Task: estimate the revTPSS result for K4Ge(P2S6)2 in C2/c.
Answer: formation enthalpy -0.7 eV/atom

Q: What does HSE give for alpha-Cr2O3?
A: The formation enthalpy is -2.4 eV/atom.
In experiments on it, the formation enthalpy is -1139.7 kJ/mol (298 K).

Task: estimate the r2SCAN0 result for perovskite KCoF3.
Answer: formation enthalpy -3.0 eV/atom

Q: What does GGA-PBEsol give for NbRh3 in Pm-3m?
A: The formation enthalpy is -0.5 eV/atom.

Q: What does r2SCANh give for RTA (RbTiO(AsO4))?
A: The formation enthalpy is -2.4 eV/atom.

Q: What does rVV10 give for Cr2SiO4 in Fddd?
A: The formation enthalpy is -2.1 eV/atom.

Q: What does optB88-vdW give for GdAg2 in I4/mmm?
A: The formation enthalpy is -0.3 eV/atom.

Q: What does rev-vdW-DF2 give for K2NiF4-type Sr2TiO4?
A: The formation enthalpy is -3.3 eV/atom.
In the lab, Sr2TiO4 (I4/mmm) shows a formation enthalpy of -3.3868 eV/atom (298 K).

Task: estimate the LAK result for Lu5In3 in P63/mcm.
Answer: formation enthalpy -0.4 eV/atom

Q: What does SCAN give for antifluorite Na2Te?
A: The formation enthalpy is -1.1 eV/atom.
When it is measured, the formation enthalpy is -84 kcal/mol (298 K).

Q: What does DFT-LDA give for ZrSiS in P4/nmm?
A: The formation enthalpy is -1.4 eV/atom.

Q: What does HSE06+D3 give for Nd2Te3 in Pnma?
A: The formation enthalpy is -1.8 eV/atom.
In the lab, Nd2Te3 (phase not stated) shows a formation enthalpy of -190 kcal/mol (298 K).